Formula; Space group; System; Theory; Remark; Electrical resistivity at 300 K [micro-ohm cm]
cubic LiMgIrSn; F-43m; -; r²SCAN; -; 10
rhombohedral Ag2Cu3Ge; R-3m; -; r²SCAN; -; 12
trigonal GaZn5; P-3m1; -; GGA-PBEsol; doubtful; 7
hexagonal ScZrNi4Al2; P-6m2; -; GGA-PBEsol; -; 28
tetragonal Ti2MoGa; P4/mmm; -; r²SCAN; -; 25
tetragonal ScNi2Si2; I4/mmm; -; GGA-PBEsol; -; 15
hexagonal Ag5Si; P-62m; -; GGA-PBEsol; -; 14
tetragonal NbAsP; P4/nmm; in the HfAsP lattice; GGA-PBEsol; -; 45
trigonal TiTa2V3N6; P3m1; -; r²SCAN; doubtful; 47
rhombohedral Mg4Rh3Cu; R-3m; -; r²SCAN; -; 8
tetragonal VWGe2Si2; P4mm; -; GGA-PBEsol; -; 18
trigonal Pt3Cd2; P-3m1; -; r²SCAN; -; 9